DFT results

Crystal  Space group  Case  Method  Remark  Result
ZrSiO4  I41/amd  La on Zr's site next to La on Zr's site  HSE  the host may rearrange around La_Zr–La_Zr(+1)  net spin moment (charge +1) 1 μB
quartz (silicon(IV) oxide)  P3_221, No. 154  nitrogen–fluorine complex (N_O–F_O)  HSE  -  net spin moment (charge +2) 2 μB
alpha-Al2O3  R-3c  Cl on O's site next to Hf on Al's site  HSE  the host may rearrange around Cl_O–Hf_Al(-2)  net spin moment (charge -2) 0 μB
monoclinic HfO2  P21/c  Ba on Hf's site next to C on O's site  HSE  Ba_Hf–C_O(-1) is lower with its parts further apart  net spin moment (charge -1) 1 μB
cubic diamond (carbon)  -  germanium–arsenic complex (Ge_C–As_C)  HSE  As_C–Ge_C(-1) is lower with its parts further apart  net spin moment (charge -1) 0 μB
rhombohedral perovskite lanthanum aluminium oxide  -  strontium–calcium complex (Sr_La–Ca_La)  HSE  the host may rearrange around Ca_La–Sr_La(0)  net spin moment (charge 0) 0 μB
4H-carborundum  P6_3mc, No. 186  boron–aluminum complex (B_C–Al_Si)  HSE  -  net spin moment (charge +4) 0 μB; net spin moment (charge 0) 0 μB; net spin moment (charge -1) 1 μB; net spin moment (charge -2) 0 μB
zinc-blende gallium monoarsenide  -  selenium–gallium complex (Se_As–Ga_As)  HSE  -  net spin moment (charge 0) 1 μB; net spin moment (charge -1) 0 μB
diamond-cubic germanium  Fd-3m, No. 227  gallium–aluminum complex (Ga_Ge–Al_Ge)  HSE  -  net spin moment (charge 0) 0 μB